InGa2N3 in Imm2, orthorhombic, temperature: 300 / r²SCAN+rVV10 / highest principal lattice thermal conductivity (LTC) at 300 K from an r2SCAN phonon BTE calculation: 103.56 W/m-K / isotopically pure average lattice thermal conductivity at 300 K (r2SCAN, BTE): 92.60 W/m-K / four-phonon contribution to the total scattering rate of heat-carrying phonons at 300 K (BTE, r2SCAN): 4.3 % / phonon mean-free-path at a normalised accumulated thermal conductivity of 0.5 at 300 K (Peierls–Boltzmann equation, r²SCAN): 225.6 nm / r2SCAN-BTE κl ∥ a at 300 K: 103.56 W/m-K / phonon thermal conductivity along b at 300 K from r²SCAN Boltzmann transport calculations: 72.99 W/m-K